Computed values

We ran DFT (r2SCAN) on an O atom (neighbours Ga at 1.90 Å (which has 4 O), Zn at 2.00 Å (4 O), Zn at 2.10 Å (4 O), In at 2.20 Å (3 O); 3.19 Å from the defect) at an O vacancy (charge +1; the missing O was bonded to 2 In and 2 Zn; nearest metals In at 1.9 Å, Zn at 2.1 Å, In at 2.4 Å, Zn at 2.5 Å and Zn at 3.5 Å) in amorphous In-Ga-Zn oxide (In:Ga:Zn = 2:1:3) (remark: not checked against measurements; a learned potential made the glass; this form is never the stable one in HSE06) and found that its oxygen-17 isotropic hyperfine coupling (HFC) is -42.4 MHz, its smallest-magnitude principal component of the oxygen-17 hyperfine interaction is -32.8 MHz, its intermediate-magnitude principal value of the ¹⁷O hyperfine tensor is -33.0 MHz and its largest-magnitude ¹⁷O A-tensor principal component is -61.4 MHz. When a Ga atom (neighbours O at 1.80, 1.84 and 1.87 Å; nearest metal Ga at 2.94 Å; 1.86 Å from the defect) with the most spin in its sphere at an O vacancy (charge +1; the missing O was bonded to 1 In and 2 Ga; nearest metals Ga at 1.8 Å, Ga at 1.9 Å, In at 2.2 Å, Ga at 3.0 Å and Ga at 3.2 Å) in amorphous In-Ga-Zn oxide (In:Ga:Zn = 1:4:1) is calculated with LAK on r²SCAN geometries (remark: not checked against measurements; a learned potential made the glass; the isotropic part lacks core polarization; this form is never the stable one in HSE06), the ⁶⁹Ga isotropic hyperfine coupling constant is 1137 MHz, the ⁶⁹Ga principal hyperfine coupling (smallest in magnitude) is 1071 MHz, the principal value of A(⁶⁹Ga) with the second-largest magnitude is 1073 MHz and the gallium-69 principal hyperfine parameter A of largest magnitude is 1267 MHz. We ran rev-vdW-DF2 on the decomposition of adsorbed cyclo[C(CH2CH3)(SiI2)CHCHCHCH] to adsorbed cyclo[C(CH2CH3)(SiI)CHCHCHCH] and adsorbed I on Si-terminated IrSi(011) (cell axes b < a < c) (remark: not checked against measurements) and found that its reaction energy at infinite separation of the adsorbed species is -0.08 eV. When zincblende ZnO with 50% Cd cation substitution (fully relaxed Zn24Cd24O48 supercell, one special quasi-random structure) is calculated with r²SCAN+rVV10, the average Bader charge per Zn atom is 1.28 e, the average Bader charge per Cd atom is 1.20 e and the average Bader charge per O atom is -1.24 e.